| crystal | space group | system | functional | remark | result |
|---|---|---|---|---|---|
| monoclinic HfO2 | P21/c | Nb on Hf's site next to a vacancy of O, charge -2, spin 1/2, on the O site with 4 Hf at a mean 2.20 Å, about C1 symmetry, nucleus: Nb with 6 O at 2.08 to 2.36 Å, part of the defect and with the most spin | HSE06 | transition-metal guests' couplings missed their lab check; much of the isotropic part may be the PAW potential's error; the PAW potential put a test molecule's isotropic part far off; the orbital term is left out, and may be large | isotropic part of the ⁹³Nb hyperfine tensor -196 MHz |
| monoclinic zirconium oxide | P2_1/c, #14 | Nb_Zr-V_O pair, charge -2, spin 1/2, on the O site with 4 Zr at a mean 2.21 Å, about C1 symmetry, nucleus: Nb with 6 O at 2.07 to 2.36 Å, part of the defect and with the most spin | PBEsol on HSE06 geometries | transition-metal guests' couplings missed their lab check; much of the isotropic part may be the PAW potential's error; the PAW potential put a test molecule's isotropic part far off; the orbital term is left out, and may be large | isotropic part of the ⁹³Nb hyperfine tensor -80.0 MHz |
| rutile stannic oxide | - | In_Sn-Nb_Sn pair, charge +1, spin 1/2, about Cs symmetry, nucleus: Nb with 6 O at 1.90 to 2.05 Å, part of the defect, 5.02 Å from the atom with the most spin | DD-PBE0 on HSE06 geometries | transition-metal guests' couplings missed their lab check | isotropic part of the ⁹³Nb hyperfine tensor 0.05 MHz; dipolar ⁹³Nb hyperfine coupling T (A∥ = A_iso + 2T) 0.14 MHz |